Computed values

| formula | case | method | Si-O Wiberg bond order (bond to the leaving group) | intrinsic atomic orbital charge on the central Si [e] | intrinsic atomic orbital charge on the leaving O [e] |
|---|---|---|---|---|---|
| first intermediate in the aqueous cleavage of the Si-O bond of Si(OH)2F-OSi(OH)3 (a cluster model of SiO2) by HF2⁻ with NH4⁺ | 3 further explicit waters, etchant at 1 mol/L, its parts already together, associative path; at this point: adduct | ωB97M-V/SMD//B3LYP-D4 | 0.67 | 1.95 | -1.02 |
| the second transition state in the aqueous cleavage of the Si-O bond of Si(OH)3-OB(OH)2 (a cluster model of borosilicate glass) by OH⁻ | 3 further explicit waters, etchant at 1 mol/L, associative path; at this point: Si-O breaks | ωB97M-V/SMD//B3LYP-D4 | 0.23 | 1.89 | -0.88 |